First-principles data

Sc2TeO6 (space group P321) by r2SCAN => self-trapping energy EST of a hole 0.73 eV, self-trapped hole (STH) level above Ev 1.92 eV
ScHf5N5 (space group C2/m) by r2SCAN => net spin moment 0.0 μ_B/atom
ZrGa2 (space group Imma), (103) facet, slab: large by r2SCAN => energy of hydrogen adsorption with the regularized-restored SCAN (r²SCAN) functional -0.44 eV
Sr4As2O (space group I4/mmm), (001) facet by r2SCAN => ionization energy 3.2 eV
La3CuO2S3 (space group Pnma) by HSE06 => calculated Eg 1.8 eV
Ba2(AsO4)Cl (space group Pbcm) by a search for surface states (r2SCAN) => calculated part of the energy gap Eg taken up by surface states 0.19 eV, calculated extent of occupied surface states into the band gap 0.19 eV, calculated extent of unoccupied surface states into the band gap 0.00 eV
Bi4TiS8 (space group F-43m) by r2SCAN => G-modulus 10 GPa, Young's modulus 28 GPa
ordered Mg0.5Zn0.5SnSb2 (space group I-42m) by HSE06 => calculated smallest direct band-gap energy Eg,dir 0.24 eV, calculated electronic band gap Eg with SOC included 0.00 eV
BaWS4 (space group I4_1/acd), neutral tungsten monovacancy by r2SCAN => total magnetic moment difference (cell with one vacancy minus perfect cell) 0.00 Bohr magnetons
Cu2CdGeTeSe3 (space group Cm) by HSE06 with spin-orbit coupling => minimum direct gap minus fundamental gap from HSE06 with spin-orbit coupling 0.00 eV, spin–orbit lowering of the HSE06 gap Eg 0.12 eV
Mg5Al2Te8 (space group I-4m2) by r2SCAN+rVV10 => heat of formation -0.8 eV/atom
ScRhB2 (space group Pnma) by r2SCAN => density ρ 6.24 g/cm^3, formation energy with respect to competing phases 1 meV atom⁻¹, cohesive energy (E_coh) 6.29 eV/atom, N(EF) 0.10 per eV per atom
Ac2Ni2Ga (space group Immm), (310) facet, no spin by r2SCAN => surface energy per unit area 0.8 J m-2
Li5V12O30 (space group P2/m) by r2SCAN => average volume per atom 11 A^3/atom
La2WN4 (space group Aea2) by r2SCAN => density ρ 8.40 g/cm^3, formation energy with respect to competing phases 51 meV atom⁻¹, cohesive energy (E_coh) 6.36 eV/atom
Sr16Ca8Ti23TeO72 (space group P1) by HSE06 => calculated electronic band gap Eg with SOC included 1.99 eV